Calculated properties

complex between the products GaClF2 and HF of the gas-phase GaF3 + HCl protolysis, singlet state by PW6B95-D3(BJ)//ωB97X-D3(BJ) (remark: not checked against measurements) -> relative enthalpy at 298 K (vs. separated reactants) -81.8 kJ/mol
reactant complex of the gas-phase reaction Ru(chd)(CO)2 + Si(OH)(OSiH3)3 → RuH(OSi(OSiH3)3)(chd)(CO)2, singlet; second reactant: a molecular model of a lone silanol; surface modeled: silica; chd: 1,3-cyclohexadiene by PW6B95-D3(BJ)//ωB97X-D3(BJ) (remark: not checked against measurements) -> relative enthalpy at 298 K (vs. separated reactants) -120.8 kJ/mol
an intermediate of the gas-phase ligand exchange Ru(Me-amd)2(CO)2 + AlH3 → RuH(Me-amd)(CO)2 + AlH2(Me-amd), singlet, with both the old and the new bonds; Me-amd: N,N'-dimethylacetamidinate by PW6B95-D3(BJ)//ωB97X-D3(BJ) (remark: not checked against measurements) -> relative enthalpy at 298 K (vs. separated reactants) -218.3 kJ/mol
entrance-channel complex of the gas-phase Ni(CO)3 + CH3CH2I → Ni(C2H5)I(CO)3 oxidative addition, singlet state by PW6B95-D3(BJ)//ωB97X-D3(BJ) (ωB97X-V for some structures) (remark: not checked against measurements) -> relative enthalpy at 298 K (vs. separated reactants) -40.8 kJ/mol
an intermediate of the gas-phase ligand exchange Rh(C2H4)2(acac) + Al(CH3)3 → Rh(C2H4)2(CH3) + Al(acac)(CH3)2, singlet, with both the old and the new bonds; acac: acetylacetonate by PBE0-D3(BJ)//ωB97X-D3(BJ) (remark: not checked against measurements) -> relative enthalpy at 298 K (vs. separated reactants) -68.4 kJ/mol
reactant complex of the gas-phase ligand exchange CoCp(CO)2 + AlH3 → CoH(CO)2 + AlH2Cp, singlet state by PW6B95-D3(BJ)//ωB97X-D3(BJ) (remark: not checked against measurements) -> relative enthalpy at 298 K (vs. separated reactants) -62.9 kJ/mol
product complex of the gas-phase silylation Rh(CH2CHCHCH2)Cp + SiH4 → Rh(CH2CHCHCH2)(SiH3) + CpH, singlet state by PW6B95-D3(BJ)//ωB97X-D3(BJ) (remark: not checked against measurements) -> relative enthalpy at 298 K (vs. separated reactants) 8.3 kJ/mol
product-side complex on the gas-phase ligand-exchange pathway from Ga(C2H5)3 + AlH3 to GaH(C2H5)2 + AlH2(C2H5), singlet state by ωB97M-V//ωB97X-D3(BJ) (remark: not checked against measurements) -> relative enthalpy at 298 K (vs. separated reactants) -129.7 kJ/mol
pre-reaction complex of the gas-phase silylation GaF3 + SiH4 → Ga(SiH3)F2 + HF, singlet state by r2SCAN-D4//ωB97X-D3(BJ) (remark: not checked against measurements) -> relative enthalpy at 298 K (vs. separated reactants) -36.8 kJ/mol
pre-reaction complex for the gas-phase abstraction reaction Al(C2H5)3 + OH → Al(C2H4)(C2H5)2 + H2O, multiplicity = 2 by ωB97M-V//ωB97X-D3(BJ) (remark: not checked against measurements) -> relative enthalpy at 298 K (vs. separated reactants) -256.7 kJ/mol
reactant-side complex in the gas-phase protolytic ligand exchange NbCl5 + CH3CH(CH3)OH → Nb(CH3CH(CH3)O)Cl4 + HCl, singlet state by PBE0-D3(BJ)//ωB97X-D3(BJ) (remark: not checked against measurements) -> relative enthalpy at 298 K (vs. separated reactants) -82.3 kJ/mol
reactant complex of the gas-phase oxidative addition Rh(C2H4)Cp + CH3CH2I → Rh(C2H4)(C2H5)CpI, singlet state by r2SCAN-D4//ωB97X-D3(BJ) (remark: not checked against measurements) -> relative enthalpy at 298 K (vs. separated reactants) -101.8 kJ/mol